| Crystal | Case | Theory | Remark | Result |
|---|---|---|---|---|
| CH3C(ads) → CH2C(ads) + H(ads) on the Ru(0001) surface | - | rev-vdW-DF2 | - | C-H distance in the transition state (breaking bond) 1.61 Å; magnitude of the transition state's imaginary frequency (rigid slab) 849 cm-1; net Bader charge on the adsorbate in the transition state -0.50 e; zero-point correction to the forward barrier -0.12 eV |
| CH3C(O)CHC(CH2)O(ads) → CH2C(O)CHC(CH2)O(ads) + H(ads) on the Rh(111) surface | - | rev-vdW-DF2 | - | C-H distance in the transition state (breaking bond) 1.44 Å; magnitude of the transition state's imaginary frequency (rigid slab) 763 cm-1; net Bader charge on the adsorbate in the transition state -0.72 e; zero-point correction to the forward barrier -0.15 eV |
| the reaction chd* → cyclo[CH2CHCHCHCHCH]* + H* on Si-terminated Mo5Si3(110) | chd: 1,3-cyclohexadiene | rev-vdW-DF2 | the barrier may be too low, as DFT didn't follow the whole path | C-H distance in the transition state (breaking bond) 1.80 Å; magnitude of the transition state's imaginary frequency (rigid slab) 372 cm-1; net Bader charge on the adsorbate in the transition state -1.24 e; zero-point correction to the forward barrier -0.18 eV |
| the reaction cyclo[C(CHCH2)CHCHCHCH]* → cyclo[C(CHCH)CHCHCHCH]* + H* on Co(0001) | - | rev-vdW-DF2 | - | C-H distance in the transition state (breaking bond) 1.67 Å; magnitude of the transition state's imaginary frequency (rigid slab) 798 cm-1; net Bader charge on the adsorbate in the transition state -0.92 e; zero-point correction to the forward barrier -0.15 eV |
| conversion of adsorbed CHCHC(O)CCHC and adsorbed oxygen into adsorbed CCHC(O)CCHC and adsorbed OH on Mo(110) | - | rev-vdW-DF2 | - | C-H distance in the transition state (breaking bond) 1.59 Å; H-O distance in the transition state (forming bond) 1.23 Å; magnitude of the transition state's imaginary frequency (rigid slab) 1524 cm-1; net Bader charge on the adsorbate in the transition state -3.82 e; zero-point correction to the forward barrier -0.14 eV |
| reaction Ir(Me-amd)* + O* → Ir(CH3NC(CH3)NCH2)* + OH* on Ir(111) | Me-amd: N,N'-dimethylacetamidinate | rev-vdW-DF2 | - | C-H distance in the transition state (breaking bond) 1.54 Å; H-O distance in the transition state (forming bond) 1.11 Å; magnitude of the transition state's imaginary frequency (rigid slab) 681 cm-1; net Bader charge on the adsorbate in the transition state -0.28 e; zero-point correction to the forward barrier -0.17 eV |
| C2H4(ads) → CH2CH(ads) + H(ads) on the Ni(111) surface | - | rev-vdW-DF2 | - | C-H distance in the transition state (breaking bond) 1.75 Å; magnitude of the transition state's imaginary frequency (rigid slab) 774 cm-1; net Bader charge on the adsorbate in the transition state -0.35 e; zero-point correction to the forward barrier -0.15 eV |
| CH3CH2CH2CH3* dissociation into CH3CH2CH2CH2* and H* on the Si-terminated C49-TiSi2(021) surface (a < c < b) | - | rev-vdW-DF2 | - | C-H distance in the transition state (breaking bond) 2.16 Å; magnitude of the transition state's imaginary frequency (rigid slab) 84 cm-1; net Bader charge on the adsorbate in the transition state -0.94 e; zero-point correction to the forward barrier -0.13 eV |